First-principles data

- SrMn2PtTe6 in P-3m1: r2SCAN formation energy -0.58 eV/atom
- MoZn3O5 in P1: r2SCAN formation energy -1.74 eV/atom
- ZnHf2O5 in Cmcm, (100) surface: r2SCAN surface energy γ 1.05 J m⁻²
- BiMnO3 in C2/c: r2SCAN+U fit to orders magnon bandwidth from energy mapping 106 meV, Curie-Weiss temperature from energy mapping 404 K, Curie temperature TC in the mean-field approximation (energy-mapping method) 404 K, spin-wave stiffness D from energy mapping 101 meV Å²; vs observed: BiMnO3 (monoclinic distorted perovskite): Curie-Weiss temperature = 110 K (magnetic susceptibility)